Calculated properties

| Crystal | Space group | Functional | Field gradient Vzz (Y) [×10²¹ V/m²] | Field gradient's asymmetry (Y) | Field gradient Vzz (Co) [×10²¹ V/m²] | Field gradient's asymmetry (Co) | Quadrupole coupling size (Co) [MHz] | Highest NQR line (Co) [MHz] |
|---|---|---|---|---|---|---|---|---|
| Y2CoRu3 | R-3m | r2SCAN meta-GGA | -1.35 | 0.00 | -3.82 | 0.00 | 38.8 | 8.31 |